First-principles data

Calculations on MgNiO₄B (Pnma, no. 62) with r2SCAN+U yield a density of 4.07 g/cm³ and an energy above competing phases of 32 meV/atom.
With r2SCAN+rVV10, we obtain for ZrNbMoS5 (Cmcm) a density of 4.82 g/cm³, an energy above competing phases of 34 meV/atom, a cohesive energy of 5.63 eV/atom and a states at Fermi level of 0.03 per eV per atom.
With DFT-r2SCAN, we obtain for Ta₃YN₆ (Cmcm, no. 63) a volume of 12.3 Å³ per atom.
Calculations on NiPd2 (Immm) with PBEsol, from the elastic constants yield a longitudinal sound speed of a polycrystal of 5.16 km/s, a shear sound speed of a polycrystal of 2.48 km/s and a Debye temperature from the elastic constants of 346 K.
With DFT-HSE06, we obtain for SrRbBr₃ (Pnma, no. 62) a computed band gap of 5.73 eV.
Calculations on Ni₂N₃O₃F₇ (P1, no. 1) with DFT-HSE06 yield a computed least direct gap of 2.51 eV.
With DFT-r2SCAN, we obtain for BaSnNbN3 (P21/c) a magnetic moment of 0.00 μB per atom.
Calculations on Zr₂As₂Te (P3̄m1, no. 164) with r2SCAN+rVV10 yield a formation energy of -1.13 eV per atom.
Calculations on Mg₃La₂Ge₃ (P2/m, no. 10) with DFT-r2SCAN yield a magnetic moment of 0.00 μB per atom.
Calculations on Rh₂SbTe₆ (Pm, no. 6) with r2SCAN+rVV10 yield a formation energy of -0.31 eV per atom.
Calculations on the (110) facet of SnAuCs₂ (I4̄2m, no. 121) with DFT-r2SCAN yield a surface energy of 0.09 J/m².
Calculations on CaSnC₂O₆ (P2₁, no. 4) with r2SCAN+rVV10 yield a density of 3.58 g/cm³, an energy above competing phases of 94 meV/atom and a cohesive energy of 5.76 eV/atom.